Calculated properties

Calculations on the (010) surface of BeTe<sub>2</sub>Zn (space group Pmc2<sub>1</sub>) (d<sub>slab</sub> = 14.3 Å) with HSE06 yield an ionisation energy of 5.54 eV.
With r2SCAN, we obtain for Pd2Ni3GeSi3 (space group Amm2) a DOS within ~0.4 eV of E<sub>F</sub> of 0.345 states/eV per atom.
With PBEsol+D3(BJ), we obtain for the (001) surface of Ca<sub>2</sub>NF (calcium nitride fluoride) (space group Fd-3m) (d<sub>slab</sub> = 12.3 Å) an ionisation energy of 2.34 eV.
With r2SCAN, we obtain for a neutral boron interstitial in PdSbSr (space group P6<sub>3</sub>/mmc) (24-atom supercell, referenced to the pure elements) (remark: doubtful) a formation energy E<sub>f</sub> of 1.46 eV.
With HSE06, we obtain for the neutral molybdenum vacancy in C<sub>3</sub>MoY<sub>3</sub> (space group Cmcm) (simulation box of 28 atoms) a DOS within ~0.4 eV of E<sub>F</sub> of 0.243 states/eV per atom.
With HSE06, we obtain for a radium dopant on a rubidium site (8-fold site) in GeHgRb<sub>2</sub>Se<sub>4</sub> (space group I-4) (site fraction 1/8) a substitution energy E<sub>sub</sub> of -0.72 eV.
Calculations on Ta3Ru (space group P4/mmm) with PET-OMat-S (machine-learned potential) yield an average volume per atom of 17.1 Å³ per atom.
With HSE06, we obtain for C<sub>2</sub>Cr<sub>4</sub>GeLa<sub>2</sub>Si<sub>3</sub> (space group I4mm) a calculated VBM–CBM gap of 0.00 eV.